Simulation summary

[RPBE//r2SCAN+rVV10] bare Cu(111), reaction C2H5* + H2O → C2H6 + OH* at a full inhibitor layer of iodoethane (bound by EtI → C2H5* + I*; 2.7 per nm²), 1.48 nm² cell (remark: r2SCAN+rVV10 missed its lab check on layers' densities and losses): surface reaction barrier starting from the adsorbed state = 0.44 eV, transition-state energy relative to the separated reactants = 0.98 eV, reaction energy from the separated reactants to the adsorbed products = -0.84 eV, ΔE_rxn (separated reactants → separated products) = -1.09 eV, by-product desorption energy = -0.25 eV
[optB88-vdW//r2SCAN+rVV10] a-Si2N2O surface with 1.7 NH2 nm⁻², 3.4 OH nm⁻² and 3.4 NH nm⁻², reaction N-H* + Si2H6 → N-SiH2(SiH3)* + H2, 1.18 nm² cell (remark: r2SCAN+rVV10 missed its lab check on barriers; its edge-sharing tetrahedra may be unusually reactive; one patch of a glass that a learned potential made; the slab has a lower form): surface reaction barrier starting from the adsorbed state = 1.57 eV, transition-state energy relative to the separated reactants = 1.00 eV
[r2SCAN+rVV10] α-cristobalite SiO2(101) with single silanols (one OH per surface Si) at 4.9 per nm², reaction O-Hf(C5H5)(OH)2* + H2O → O-Hf(OH)3* + CpH (co-reactant's ligand exchange; following O-H* + HfCp(NMe2)3 → O-Hf(C5H5)(NMe2)2* + HNMe2 and then O-Hf(C5H5)(NMe2)2* + H2O → O-Hf(C5H5)(NMe2)(OH)* + HNMe2 and then O-Hf(C5H5)(NMe2)(OH)* + H2O → O-Hf(C5H5)(OH)2* + HNMe2; the grafted Hf is bonded to one O of the surface), 1.63 nm² cell (remark: this method missed its lab check on barriers; a higher saddle may lie on the way): barrier height referenced to the adsorbed state = 1.25 eV, transition-state energy relative to the separated reactants = 0.50 eV, ΔE‡_rev (adsorbed products) = 0.59 eV
[r2SCAN on r2SCAN+rVV10 geometries] amorphous H12Si108 (a-Si:H, 10 at.% H), reaction Si-H + HF → Si-F + H2 of one molecule with one Si-H bond, at one 1.49 Å bond picked for a low transition state, with the attacked Si bonded to H at 1.49, H at 1.49, Si at 2.30 and Si at 2.30 Å, and the leaving H to Si at 1.49 Å, the 2nd of 2 such (remark: barely checked against measurements; a learned potential made the glass; other bonds change too; probably about 0.2 eV too low, to judge by coupled cluster on molecules; the highest of 2 saddles): activation barrier ΔE‡ referenced to the molecule's most stable precursor state at the bond = 1.45 eV
[RPBE//r2SCAN+rVV10] silicon (100)-(2×1) with a single hydrogen on each dimer atom, etch step (*Si)SiF3 + H2O(g) → *SiH + SiF3(OH)(g) (H2O breaking the last Si-Si back bond; once the site has reacted with 2 HF), 1.18 nm² cell (remark: r2SCAN+rVV10 missed its lab check on barriers): E(TS) − E(adsorbed state) = 1.65 eV, transition-state energy relative to the separated reactants = 1.72 eV, barrier for the reverse step, starting from the adsorbed products = 2.96 eV, maximum energy climb along the path through desorption, from any state to a later one = 1.72 eV
[r2SCAN+rVV10] Si0.75Ge0.25(001)-(2×1), clean surface, reaction SiH2Cl2(g) → SiHCl2* + H* (dissociative adsorption) at the two atoms of one dimer (bare Si and bare Si), 2.41 nm² cell (remark: this method missed its lab check on barriers; one random arrangement of the alloy): barrier height referenced to the adsorbed state = 0.20 eV, transition-state energy relative to the separated reactants = -0.24 eV, reverse activation energy = 2.11 eV, overall barrier height, largest energy difference between any state and a later, higher one = 0.20 eV
[rev-vdW-DF2//r2SCAN+rVV10] a-Ta2O5 (4.7 OH/nm²), reaction C2H3O2* + H2O → AcOH + OH* at a full inhibitor layer of acetic acid (bound by AcOH + OH* → C2H3O2* + H2O; 3.9 per nm²), 1.27 nm² cell (remark: r2SCAN+rVV10 missed its lab check on layers' densities and losses; includes a rearrangement of the surface; one patch of a glass that a learned potential made; the reference surface relaxed to a lower form; the slab has a lower form): surface reaction barrier starting from the adsorbed state = 0.16 eV
[r2SCAN+rVV10] H-ended Ge(111), one H bonded to each top-layer Ge atom, reaction Ge-H* + MoO2Cl2 → Ge-MoO2Cl* + HCl (ligand exchange on a hydrogen-ended surface), 1.25 nm² cell (remark: not checked against measurements): barrier height referenced to the adsorbed state = 1.17 eV, transition-state energy relative to the separated reactants = 0.84 eV, ΔE‡_rev (adsorbed products) = 0.46 eV, overall barrier height, largest energy difference between any state and a later, higher one, counting desorption = 1.17 eV